## Au3Ga5Sr2 (Ibam)
r²SCAN results
L* (CIELAB colour): 85
a*: -2
CIELAB b* (+ yellow, − blue): 7
chroma C*: 8

## HfTiBiP (P-3m1)
r²SCAN results
L* (CIELAB colour): 74
a*: 2
CIELAB b* (+ yellow, − blue): -1
chroma C*: 2

## AuNiZn (I4mm)
r²SCAN results
L* (CIELAB colour): 79
a*: 3
CIELAB b* (+ yellow, − blue): 5
chroma C*: 6

## Ba3Ag2In3 (C2/m)
r²SCAN results
L* (CIELAB colour): 80
a*: -2
CIELAB b* (+ yellow, − blue): 10
chroma C*: 10

## CdO6PdRh2 (Cmmm)
r²SCAN results
L* (CIELAB colour): 63
a*: -6
CIELAB b* (+ yellow, − blue): -2
chroma C*: 6

## AgCuGa (C2/m)
r²SCAN results
L* (CIELAB colour): 86
a*: 1
CIELAB b* (+ yellow, − blue): 3
chroma C*: 3

## Au4BaIn2Mg (R-3m)
r²SCAN results
L* (CIELAB colour): 85
a*: -1
CIELAB b* (+ yellow, − blue): -3
chroma C*: 4

## SiZnZr4 (P4/mcc)
r²SCAN results
L* (CIELAB colour): 79
a*: 1
CIELAB b* (+ yellow, − blue): 5
chroma C*: 5